Compound, Symmetry, System, Theory, Remark, D(E) averaged from about 0.4 eV below to about 0.4 eV above E_F [states/eV per atom]
InAu2Sb, Pm, "neutral In-on-Au antisite (next to 2 Au, 2 In and 4 Sb), 32-atom cell", HSE, -, 0.331
Y2Cu2Ga, C2/m, "neutral Y interstitial, 35-atom cell", SOGGA, -, 0.774
ordered PdSe0.5Te0.75S0.75, "P1, triclinic", -, MS-PBEl, -, 0.551
Mg1 Sn2 Y1, "P4/mmm, tetragonal", -, OFR2, -, 0.491
Mg4ZrNb3N8, R-3m, "W substituting for Nb, 1 in 6", r²SCAN, -, 0.289
Ge1 Sb1 Sc1, "P4/nmm, tetragonal", -, TM, doubtful, 0.654
Hf2NbC3, P-3m1, "Ti substituting for Hf, 1 in 8", HSE12s, -, 0.199
Ta2NbAl9, I4/mmm, "Pb substituting for Al (site 4 of 4), 1 in 36", r²SCAN+rVV10, -, 0.158
Te1 V2, "P4/nmm, tetragonal", "phosphorus on the tellurium site, on 1 of 8 sublattice sites", LDA, -, 0.853
Ti2MoC2Si, P-6m2, "neutral Ti vacancy (3-fold site), 48-atom cell", r²SCAN, -, 0.386
Rh5 W1, "P-62m, hexagonal", "neutral tungsten-site vacancy, 36-atom supercell", vdW-DF-cx, -, 1.150
La2Ag4ZnAl3, C222, "Ge substituting for Al (4-fold site), 1 in 9", r²SCAN+D3(BJ)-ATM+SOC, -, 0.581
Al2 C5 Hf2 Zr2, "Cm, monoclinic", "iron on the aluminum site (4-fold site), on 1 of 6 sublattice sites", HSE, -, 0.225
C3 Ga1 Zr4, "P6_3/mmc, hexagonal", -, HISS, -, 0.169
Ni1 Si4 Ta2 Ti1, "Pmm2, orthorhombic", -, HSE, -, 0.449
Si1 Ta3, "P1, triclinic", "scandium on the tantalum site (4-fold site), on 1 of 24 sublattice sites", r²SCAN, -, 0.606